Computed values

## Al (No. 225), cleavage along a (111) plane doped with Ni at Al sites, 3.63 Ni per nm² or 1 per 4 primitive cells of the plane, neutral cell, cut between atomic planes 2.30 Å apart
PBEsol on rescaled r²SCAN geometries results
remark: the same calculation in r2SCAN missed its lab check
change in relaxed work of separation per Ni atom (bulk-to-surface segregation energy, negative if embrittling): 0.19 eV
relative change in relaxed W$_{sep}$ vs. the pure crystal: 5.5 %